Calculated properties

1. aluminum nitride (AlN), V_N–Si_Al pair, total magnetization (μB): 1 for q = +1, 0 for q = 0: HISS + one-dimensional multiphonon theory with HSE06 coupling (remark: other routes probably dominate; depends on where the coupling is taken; such values missed their lab check badly, and real capture can be far faster) σ_n(T = 300 K) for direct multiphonon capture of an electron at a defect of charge +1 1.4e-20 cm²
2. zinc(II) oxide (ZnO), V_Zn–N_O pair, M_tot = 0 μ_B at q = +3, M_tot = 1 μ_B at q = +2, metastable state at q = +2: HISS + one-dimensional multiphonon theory with HSE06 coupling (remark: it has rearranged away from the named sites; the same atoms are lower as another defect; one charge is never the lowest (negative U); from an extrapolated curve; such values missed their lab check badly, and real capture can be far faster) σ_n(T = 300 K) for direct multiphonon capture of an electron at a defect of charge +3 2.3e-14 cm²
3. sapphire (aluminum oxide), point defect Zr_Al, total magnetization (μB): 0 for q = +1, 1 for q = 0: DD-r2SCAN + one-dimensional multiphonon theory with HSE06 coupling (remark: the carrier changes its orbital on the way; from an extrapolated curve; other routes probably dominate; depends on where the coupling is taken; such values missed their lab check badly, and real capture can be far faster) σ_n(T = 300 K) for direct multiphonon capture of an electron at a defect of charge +1 1.8e-18 cm²
4. disilicon dinitride oxide (Si2N2O) in Cmc2_1, no. 36, point defect B_Si, total magnetization (μB): 2 for q = +1, 1 for q = 0: r2SCAN + one-dimensional multiphonon theory with HSE06 coupling (remark: one charge would lose its carrier to a band; such values missed their lab check badly, and real capture can be far faster) direct multiphonon hole capture cross-section at room temperature, charge state 0 6.2e-19 cm²
5. m-zirconium dioxide, point defect Sb_Zr, total magnetization (μB): 0 for q = +1, 1 for q = 0: DD-r2SCAN + one-dimensional multiphonon theory with HSE06 coupling (remark: one charge is never the lowest (negative U); from an extrapolated curve; near or past the s-wave limit, so it only shows fast capture; such values missed their lab check badly, and real capture can be far faster) σ_n(T = 300 K) for direct multiphonon capture of an electron at a defect of charge +1 8.5e-14 cm²
6. gallium(III) phosphide (GaP), vanadium substitutional on gallium, total magnetization (μB): 2 for q = 0, 3 for q = -1: DD-r2SCAN + one-dimensional multiphonon theory with HSE06 coupling (remark: from an extrapolated curve; other routes probably dominate; such values missed their lab check badly, and real capture can be far faster) σ_n(T = 300 K) for direct multiphonon capture of an electron at a defect of charge 0 2.6e-19 cm²
7. β-silicon nitride in P6_3/m, no. 176, H_i–Ge_Si pair, M_tot = 1 μ_B at q = -2, M_tot = 0 μ_B at q = -3, metastable state at q = -2: HISS + one-dimensional multiphonon theory with HSE06 coupling (remark: it has rearranged away from the named sites; one charge is never the lowest (negative U); the pair isn't bound at some charges; the repulsion is overstated; such values missed their lab check badly, and real capture can be far faster) σ_n(T = 300 K) for direct multiphonon capture of an electron at a defect of charge -2 2.2e-20 cm²
8. silicon (Si), Pt_Si–Al_Si pair, total magnetization (μB): 0 for q = +1, 1 for q = 0: DD-r2SCAN + one-dimensional multiphonon theory with HSE06 coupling (remark: the carrier changes its orbital on the way; from an extrapolated curve; such values missed their lab check badly, and real capture can be far faster) direct multiphonon hole capture cross-section at room temperature, charge state 0 8.6e-16 cm²
9. ordered Hf0.5Zr0.5O2 in Pc, no. 7, point defect Au_Hf, total magnetization (μB): 1 for q = -2, 0 for q = -3: HSE06 + one-dimensional multiphonon theory (remark: it has rearranged away from the named sites; one vibration describes it poorly; the host also self-traps holes; other routes probably dominate; depends on where the coupling is taken; such values missed their lab check badly, and real capture can be far faster) direct multiphonon hole capture cross-section at room temperature, charge state -3 4.3e-22 cm², direct multiphonon hole capture cross-section at 150 K, charge state -3 1.8e-22 cm², direct multiphonon hole capture cross-section at 450 K, charge state -3 2e-21 cm², hole capture coefficient C_p at room temperature by direct multiphonon capture, initial charge state -3 3.2e-15 cm³/s, apparent activation energy E_σ for hole capture at charge -3, from the cross-section near 300 K 0.07 eV
10. rutile stannic oxide, point defect Mo_Sn, total magnetization (μB): 1 for q = +1, 2 for q = 0: HISS + one-dimensional multiphonon theory with HSE06 coupling (remark: other routes probably dominate; depends on where the coupling is taken; such values missed their lab check badly, and real capture can be far faster) direct multiphonon hole capture cross-section at room temperature, charge state 0 2e-23 cm²
11. rhombohedral LAO in R-3c, no. 167, point defect V_O, total magnetization (μB): 0 for q = +2, 1 for q = +1: r2SCAN + one-dimensional multiphonon theory with HSE06 coupling (remark: such values missed their lab check badly, and real capture can be far faster) direct multiphonon hole capture cross-section at room temperature, charge state +1 1.5e-23 cm²
12. bixbyite indium(III) oxide in Ia-3, no. 206, H_i–C_O pair, total magnetization (μB): 1 for q = +2, 0 for q = +1: DD-r2SCAN + one-dimensional multiphonon theory with HSE06 coupling (remark: it has rearranged away from the named sites; one charge is never the lowest (negative U); a lower electronic state was found; other routes probably dominate; such values missed their lab check badly, and real capture can be far faster) σ_n(T = 300 K) for direct multiphonon capture of an electron at a defect of charge +2 1e-14 cm²